At the r2SCAN meta-GGA level, the Ca1 S2 Sn1 (101) surface (#129) (7.6 Å slab) shows an electron affinity of 3.82 eV. According to r2SCAN+rVV10, the Mg2 O8 P2 Sr1 (10-11) surface (#147) (7.8 Å slab) has an electron affinity of 1.72 eV. At the r2SCAN meta-GGA level, the (010) surface of MnZnF4 (P21/c) (7.2 Å film) (remark: not the ground state) shows an electron affinity of 4.02 eV. According to DFT (PBEsol), the (110) surface of Ca2Ti3O8 (C2/m) (5.2 Å film) has an electron affinity of 3.72 eV. According to HSE06 hybrid DFT, the (11-20) surface of BaSrO2 (P-6m2) (9.1 Å film) has an electron affinity of 1.16 eV. According to vdW-DF3-opt2, the orthorhombic CaGeO3 perovskite (100) surface (10.6 Å slab) has an electron affinity of 4.78 eV. At the MVS level, a sheet of CrAlSe3 (Cmc21) (2 layers) shows an electron affinity of 5.63 eV. According to vdW-DF2, a sheet of In2Ga2Se3Te (remark: doubtful) has an electron affinity of 4.91 eV. At the HSE06 hybrid DFT level, the Mg1 Pb2 S5 Sn2 (11-20) surface (#160) (6.0 Å slab) shows an electron affinity of 3.72 eV. At the HSE12s level, the antifluorite Mg2C (111) surface (12.5 Å slab) shows an electron affinity of 1.90 eV. At the optB88-vdW level, the ordered Rb0.5Li0.5Br (001) surface (#71) (7.7 Å slab) shows an electron affinity of 2.70 eV. According to HSE06 hybrid DFT, the (110) surface of TaOsSb (F-43m) (10.9 Å film) has an electron affinity of 4.09 eV. At the r2SCAN meta-GGA level, the ordered Cd0.8Hg0.2S0.2Se0.8 (100) surface (#44) (6.4 Å slab) shows an electron affinity of 4.28 eV. According to HSE06 hybrid DFT, the Se3 Sn2 (001) surface (#62) (21.4 Å slab) has an electron affinity of 4.54 eV. At the DFT (PBEsol) level, the As1 B4 P1 Sb2 (11-20) surface (#160) (7.0 Å slab) shows an electron affinity of 4.76 eV. According to mBEEF, the Cl3 Li2 Tl1 (010) surface (#71) (5.1 Å slab) has an electron affinity of 2.46 eV. At the r2SCAN+D3(BJ)-ATM level, the ordered Mg0.5Cd0.5S0.5Te0.5 (11-20) surface (#160) (8.6 Å slab) shows an electron affinity of 3.57 eV. At the DFT (PBEsol) level, the Ca2 Cd1 Sb2 (100) surface (#62) (10.7 Å slab) shows an electron affinity of 2.52 eV. At the r2SCAN meta-GGA level, the Ag1 Br2 I1 (100) surface (#12) (14.7 Å slab) shows an electron affinity of 5.14 eV. According to DFT-LDA, the ordered In0.25Al0.75As0.5Sb0.5 (11-20) surface (#160) (4.3 Å slab) has an electron affinity of 3.82 eV. According to r2SCAN+D3(BJ)-ATM, the C2 Sc1 Se2 Y3 (11-20) surface (#156) (7.3 Å slab) has an electron affinity of 2.50 eV. At the HISS level, the Cl3 K2 Tl1 (001) surface (#71) (13.3 Å slab) shows an electron affinity of 0.98 eV. According to DFT (PBEsol), the (100) surface of inverse trirutile Cr2WO6 (P42/mnm) (9.1 Å film) (remark: not the ground state) has an electron affinity of 5.35 eV. At the HISS+SOC level, the Hg1 P2 (11-20) surface (#8) (6.7 Å slab) shows an electron affinity of 5.03 eV. According to r2SCAN meta-GGA, the point defect Cr_W in a sheet of Mo2 S6 W1 (site fraction 1/4) has an electron affinity of 4.65 eV. According to r2SCAN meta-GGA, the Pb1 Sn1 Te2 (11-20) surface (#160) (4.4 Å slab) has an electron affinity of 3.95 eV. At the SCAN+rVV10 level, a two-dimensional (2D) nanosheet of Se2 Te1 shows an electron affinity of 5.25 eV. At the r2SCAN meta-GGA level, the Au1 Na3 O2 (100) surface (#136) (14.5 Å slab) shows an electron affinity of 1.90 eV. At the DFT (PBEsol) level, the (110) surface of RbKAuAs (Ama2) (4.9 Å film) shows an electron affinity of 2.19 eV. At the HSE12 level, a (100) slab of Cl1 Eu1 O3 Ti1 (thickness of about 9 Å, with substitution of the outermost O by Se) shows an electron affinity of 5.45 eV. According to WC, the Ag2 Au1 F6 Ga1 (010) surface (#12) (12.8 Å slab) has an electron affinity of 4.91 eV. According to rVV10, a sheet of RhPCl2 (P3m1) (3 layers) (remark: doubtful) has an electron affinity of 6.88 eV.